formula	symmetry	system	theory	remark	result
Ti2MoCu	P4/mmm	-	DFT-r2SCAN	-	mean atomic volume 15.1 Å3/atom
Ta2NiAl3	P6_3/mmc	-	DFT (LDA)	-	ΔH_f -0.48 eV/atom
AlGaSe5	I-4	-	DFT-PBEsol	-	electron effective mass m* 0.21 m_0
Na2HOCl	P2_1/m	-	r²SCAN+D4	doubtful	hole eff. mass (directional harmonic avg.) 2.220 m_0
Hg3ZnSeS2Te	Cm	-	DFT-HSE06	-	mean atomic volume 27.4 Å3/atom
chalcopyrite MgGeSb2	-	at a pressure of 1.5 GPa	DFT-HSE06	-	lowest zone-center optical phonon frequency (negative if imaginary) 44.84 cm^-1
SnHfSiGeO7	P1	-	DFT-PBEsol	-	one-third of the trace of the high-frequency dielectric tensor 4.314; directionally averaged long-wavelength refractive index 2.077
La3Zn2Ga	Cmmm	-	DFT-HSE06	-	lowest zone-center optical phonon frequency (negative if imaginary) 36.32 cm^-1